Computed values

formula; space group; system; method; remark; ZPL position for electron capture by a center of charge -1 [eV]; reorganization energy for electron capture by the q = -1 defect [eV]; mean energy of the phonons coupled to electron capture by a center of charge -1 [meV]; lower limit of the Huang-Rhys parameter for electron capture at q = -1; classical NMP barrier (e⁻ capture, initial charge state -1) [eV]; peak emission energy Eem for electron capture at charge -1 (if radiative) [eV]
InAl3As4; P-43m; Cu on Al's site, an ordered alloy; DD-RSH-CAM; this method missed its lab check on levels; 0.84; 0.14; 26; 5.3; 0.86; 0.70